Task: estimate the DFT (PBEsol) result for Sr$_6$SeTe$_3$S$_2$ (C2).
Answer: Sr-site bond length averaged over the 6 nearest neighbours 3.171 Å

Q: What does DFT (PBEsol) give for SrV$_2$O$_6$ (strontium metavanadate) (C2/m)?
A: The Sr-site bond length averaged over the 6 nearest neighbours is 2.461 Å.

Task: estimate the HSE06 hybrid DFT result for Li$_2$SrI$_4$ (C2/m).
Answer: Sr-site bond length averaged over the 6 nearest neighbours 3.295 Å

Q: What does r2SCAN meta-GGA give for Sr4TeSI2 (P2/m)?
A: The Sr-site bond length averaged over the 6 nearest neighbours is 3.274 Å.

Q: What does HSE06 hybrid DFT give for Sr$_6$S$_5$Te (C2/m)?
A: The Sr-site bond length averaged over the 6 nearest neighbours is 3.078 Å.

Q: What does r2SCAN meta-GGA give for Rb$_2$SrCd$_2$O$_4$ (C2/m)?
A: The Sr-site bond length averaged over the 6 nearest neighbours is 2.564 Å.